Simulation summary

r²SCAN+rVV10 gives NaBr(110) grown on BaSiO$_3$(001) a work of separation of 0.462 J/m², a shortest distance across of 2.22 Å and an interface dipole of 1.05 eV. r²SCAN+rVV10 with HSE06 band edges predicts that SiC(100) [F-43m] covered by BPO$_4$(100) has a valence offset (film less substrate) of -3.80 eV and a conduction offset (film less substrate) of 3.61 eV. r²SCAN predicts that Ti6Ga3N2 (space group P63/mcm) has a density of 5.55 g/cm³, an energy above competing phases of 118 meV/atom, a cohesive energy of 5.19 eV/atom and a states at Fermi level of 0.65 per eV per atom. r²SCAN predicts that YHfZr7Al3 (space group Amm2) has a bulk modulus of 94 GPa. HSE06 + SOC predicts that a GaSb/Ga$_{0.875}$Al$_{0.125}$Sb heterostructure on GaSb(001) has an electron barrier from the first layer into the second of 0.0671 eV, a hole barrier from the first layer into the second of 0.0600 eV, a calculated first layer's gap of 0.589 eV and a calculated second layer's gap of 0.716 eV. r²SCAN+rVV10 predicts that NbAs(001) grown on CdO(100), coincidence cell 2 has a shortest distance across of 1.94 Å and an interface dipole of 1.00 eV. r²SCAN+rVV10 with HSE06 band edges predicts that CaO(100) with a Mo$_3$B$_2$(100) overlayer (remark: this method failed a lab check: a barrier's change between two metals on one substrate) has an electron barrier of 1.53 eV and a hole barrier of 3.78 eV. r²SCAN gives Ti$_2$Fe (space group I4/mcm) a net magnetic moment of 0.23 μB per atom. r²SCAN+rVV10 with HSE06 band edges predicts that CdZnTe$_2$(100) [zincblende (110)] with an Al(100) overlayer, coincidence cell 3 (remark: this method failed a lab check: a barrier's change between two metals on one substrate) has an electron barrier of 0.698 eV and a hole barrier of 0.831 eV. r²SCAN+rVV10 with HSE06 band edges predicts that CdSiAs$_2$(110) covered by AlGaAs$_2$(100) [zincblende (110)] has a valence offset (film less substrate) of -0.0629 eV and a conduction offset (film less substrate) of 0.233 eV. r²SCAN gives Hf$_3$Si (space group P4$_2$/n) a volume of 19.8 Å³ per atom. r²SCAN+rVV10 with HSE06 band edges gives tetragonal HfO$_2$(001) with a tetragonal MoO$_2$(001) overlayer (remark: this method failed a lab check: a barrier's change between two metals on one substrate) an electron barrier of 2.93 eV and a hole barrier of 3.37 eV.